Calculated properties

* Pb3Mg2 [R-3m], +1.2% shear, axes [0001] and [11-20]: GGA-PBEsol density of electronic states g(E) within roughly 0.2 eV on either side of the Fermi level 0.503 states/eV per atom, energy difference ΔE with respect to the unstrained lattice -0.076 meV per atom, τ_shear -0.024 GPa
* WNbCSn [P-3m1]: GGA-PBEsol density of electronic states g(E) within roughly 0.2 eV on either side of the Fermi level 0.546 states/eV per atom, Hill shear modulus 75.13 GPa, Young's modulus E in the Hill approximation 199.7 GPa, elastic constant C11 281.5 GPa, elastic constant C12 140.8 GPa, elastic constant C13 151.6 GPa
* Ag2Pt5 [I4/mmm]: GGA-PBEsol density of electronic states g(E) within roughly 0.2 eV on either side of the Fermi level 1.205 states/eV per atom, Hill shear modulus 62.92 GPa, Young's modulus E in the Hill approximation 172.3 GPa, elastic constant C11 322.1 GPa, elastic constant C12 155.1 GPa, elastic constant C13 188.3 GPa
* CuTi3B4 [Pmmm]: r²SCAN density of electronic states g(E) within roughly 0.2 eV on either side of the Fermi level 0.342 states/eV per atom
* Al4Ga2PdLa [P4/mmm]: GGA-PBEsol density of electronic states g(E) within roughly 0.2 eV on either side of the Fermi level 0.235 states/eV per atom, Hill shear modulus 53.92 GPa, Young's modulus E in the Hill approximation 136.2 GPa, elastic constant C11 173.2 GPa, elastic constant C12 39.29 GPa, elastic constant C13 68.96 GPa
* NiMoTiHf [F-43m]: HSE density of electronic states g(E) within roughly 0.2 eV on either side of the Fermi level 0.365 states/eV per atom, average Fermi velocity 4.342 10⁵ m/s, Hill shear modulus 79.52 GPa, Young's modulus E in the Hill approximation 206.5 GPa, elastic constant C11 302.7 GPa, elastic constant C12 104.4 GPa
* Au4BaSb [F-43m]: GGA-PBEsol density of electronic states g(E) within roughly 0.2 eV on either side of the Fermi level 0.314 states/eV per atom, Hill shear modulus 19.08 GPa, Young's modulus E in the Hill approximation 53.78 GPa, elastic constant C11 122.9 GPa, elastic constant C12 86.37 GPa, elastic constant C44 19.64 GPa
* VSTe [P3m1]: rVV10 density of electronic states g(E) within roughly 0.2 eV on either side of the Fermi level 0.822 states/eV per atom, spin polarization ratio near the Fermi energy 79.07 %, largest local spin magnetic moment μ_spin 1.137 μB
* AlAg2Y3 [P-3m1]: GGA-PBEsol density of electronic states g(E) within roughly 0.2 eV on either side of the Fermi level 0.768 states/eV per atom, Hill shear modulus 27.75 GPa, Young's modulus E in the Hill approximation 73.87 GPa, elastic constant C11 112.0 GPa, elastic constant C12 61.12 GPa, elastic constant C13 45.20 GPa
* L12 Co3Nb [Pm-3m]: LDA density of electronic states g(E) within roughly 0.2 eV on either side of the Fermi level 1.000 states/eV per atom, average Fermi velocity 2.687 10⁵ m/s
* In2Ni [I4/mcm]: r²SCAN (remark: doubtful) density of electronic states g(E) within roughly 0.2 eV on either side of the Fermi level 0.415 states/eV per atom
* Al5N2As3 [R3m]: rev-vdW-DF2 density of electronic states g(E) within roughly 0.2 eV on either side of the Fermi level 0.091 states/eV per atom
* Ni2AgIn3 [Cmmm]: r²SCAN+rVV10 density of electronic states g(E) within roughly 0.2 eV on either side of the Fermi level 0.478 states/eV per atom
* Pt2Nb [Immm]: rVV10 density of electronic states g(E) within roughly 0.2 eV on either side of the Fermi level 0.603 states/eV per atom, average Fermi velocity 5.704 10⁵ m/s
* TiZrW2N4 [P3m1]: WC density of electronic states g(E) within roughly 0.2 eV on either side of the Fermi level 0.471 states/eV per atom
* InScN [R-3m]: r²SCAN density of electronic states g(E) within roughly 0.2 eV on either side of the Fermi level 0.275 states/eV per atom, Drude plasma energy ħω_p averaged over directions 5.208 eV, Drude ħω_p (ab-plane component) 5.723 eV, intraband plasma frequency ωp (E ∥ c) 3.985 eV, direction-averaged resistivity scaling figure of merit (ρ0λ) 17.09 10⁻¹⁶ Ω m², basal-plane ρλ 14.69 10⁻¹⁶ Ω m²